| crystal | space group | case | theory | result |
|---|---|---|---|---|
| cubic Pt12 Y1 Zn3 | No. 229 | (321) surface plane | DFT-r2SCAN | surface energy 1.84 J/m2 |
| tetragonal As1 Ga1 O8 Zr2 | No. 82 | - | DFT-r2SCAN | net moment 0.00 μB/atom |
| cubic Ag1 As1 Ba2 | No. 225 | - | r2SCAN+rVV10 | calculated least direct gap 0.71 eV |
| RaLaYSnOS | P4/nmm | (001) surface | r2SCAN+rVV10 | work function 1.76 eV |
| Zr2ZnGa5 | I4/mmm | - | DFT-r2SCAN | calculated band gap 0.00 eV |
| monoclinic C1 N2 Sn1 | No. 8 | - | r2SCAN+rVV10 | calculated least direct gap 2.28 eV |
| orthorhombic Ge1 Hf1 Ni1 | No. 62 | - | r2SCAN+rVV10 | net moment 0.00 μB/atom |
| InTe3 | P-3m1 | - | r2SCAN+rVV10 | net moment 0.00 μB/atom |
| orthorhombic Hf3 O15 Zr5 | No. 42 | - | DFT-r2SCAN | bulk modulus 194 GPa |
| orthorhombic Mo2 N4 Sc1 | No. 58 | - | DFT-r2SCAN | density 6.15 g/cm³; energy above competing phases -19 meV/atom; cohesive energy 5.94 eV/atom; states at Fermi level 0.28 per eV per atom |
| tetragonal Ge2 K1 Nb2 O1 Zr2 | No. 129 | (001) surface plane | DFT-r2SCAN | work function 1.50 eV |
| rhombohedral Ag2 Ni3 Pt4 Rh2 | No. 166 | - | DFT-r2SCAN | energy of formation -0.04 eV/atom |